Simulation summary

When Rh2PdZn9 (P4/mmm) is calculated with r²SCAN, the modulus of elasticity in shear is 46.6 GPa, the elastic modulus is 126 GPa, the Poisson ratio is 0.35, the density ρ is 9.17 g/cm3, the bulk modulus under hydrostatic loading is 143 GPa and the universal elastic anisotropy (A$_{U}$) is 2.3.
When Sc$_{4}$Ru$_{3}$Sn (R$\bar{3}$m, #166) is calculated with r²SCAN, the modulus of elasticity in shear is 50.6 GPa, the elastic modulus is 135 GPa, the Poisson ratio is 0.33, the density ρ is 7.09 g/cm3, the bulk modulus under hydrostatic loading is 132 GPa and the universal elastic anisotropy (A$_{U}$) is 0.38.
We ran r²SCAN on Mo$_{2}$Co$_{3}$Ir$_{3}$ (Pm, #6) and found that its modulus of elasticity in shear is 143 GPa, its elastic modulus is 367 GPa, its Poisson ratio is 0.28, its density ρ is 14.9 g/cm3, its bulk modulus under hydrostatic loading is 280 GPa and its universal elastic anisotropy (A$_{U}$) is 0.18.
When tetragonal HgBeTe₂ (P4̄m2, no. 115) is calculated with r²SCAN+rVV10, the modulus of elasticity in shear is 22.1 GPa, the elastic modulus is 58.1 GPa, the Poisson ratio is 0.31, the density ρ is 6.88 g/cm3, the bulk modulus under hydrostatic loading is 51.3 GPa and the universal elastic anisotropy (A$_{U}$) is 0.50.
When Ca4AgIn12 (Im-3m) is calculated with r²SCAN, the modulus of elasticity in shear is 20.1 GPa, the elastic modulus is 52.5 GPa, the Poisson ratio is 0.31, the density ρ is 6.25 g/cm3, the bulk modulus under hydrostatic loading is 45.3 GPa and the universal elastic anisotropy (A$_{U}$) is 0.10.
When WF5 (C2/c) is calculated with r²SCAN+U+rVV10, the modulus of elasticity in shear is 10.1 GPa, the elastic modulus is 26.5 GPa, the Poisson ratio is 0.32, the density ρ is 5.65 g/cm3, the bulk modulus under hydrostatic loading is 21.3 GPa and the universal elastic anisotropy (A$_{U}$) is 9.1.
We ran r²SCAN+rVV10 on Ba$_{2}$TiSe$_{3}$S (Immm, #71) and found that its modulus of elasticity in shear is 28.2 GPa, its elastic modulus is 72.7 GPa, its Poisson ratio is 0.29, its density ρ is 5.09 g/cm3, its bulk modulus under hydrostatic loading is 56.9 GPa and its universal elastic anisotropy (A$_{U}$) is 0.47.
When PdZn2Al6 (Immm) is calculated with r²SCAN, the modulus of elasticity in shear is 50.0 GPa, the elastic modulus is 127 GPa, the Poisson ratio is 0.27, the density ρ is 4.30 g/cm3, the bulk modulus under hydrostatic loading is 93.1 GPa and the universal elastic anisotropy (A$_{U}$) is 0.61.
We ran r²SCAN on PtIn6Si2O9 (Fm-3m) and found that its modulus of elasticity in shear is 62.0 GPa, its elastic modulus is 163 GPa, its Poisson ratio is 0.32, its density ρ is 7.29 g/cm3, its bulk modulus under hydrostatic loading is 148 GPa and its universal elastic anisotropy (A$_{U}$) is 0.65.
When EuAuIn4 (Cmcm) is calculated with r²SCAN, the modulus of elasticity in shear is 24.0 GPa, the elastic modulus is 62.9 GPa, the Poisson ratio is 0.31, the density ρ is 8.98 g/cm3, the bulk modulus under hydrostatic loading is 55.9 GPa and the universal elastic anisotropy (A$_{U}$) is 0.70.
When La$_{6}$S$_{5}$ (C2/m, #12) is calculated with r²SCAN+rVV10, the modulus of elasticity in shear is 37.3 GPa, the elastic modulus is 95.6 GPa, the Poisson ratio is 0.28, the density ρ is 5.49 g/cm3, the bulk modulus under hydrostatic loading is 72.9 GPa and the universal elastic anisotropy (A$_{U}$) is 1.3.
When Ba3SeF3 (R-3) is calculated with r²SCAN+rVV10, the modulus of elasticity in shear is 21.1 GPa, the elastic modulus is 54.2 GPa, the Poisson ratio is 0.28, the density ρ is 4.72 g/cm3, the bulk modulus under hydrostatic loading is 41.4 GPa and the universal elastic anisotropy (A$_{U}$) is 0.15.